ZnMgGe<sub>2</sub>O<sub>6</sub> (Cm, #8)
functional: SevenNet-0 (machine-learned potential)
remark: doubtful: the cell and its end members may not have kept one structure
excess enthalpy over a mechanical mixture of Cm MgGeO<sub>3</sub> and Cm ZnGeO<sub>3</sub>: 13.14 meV/atom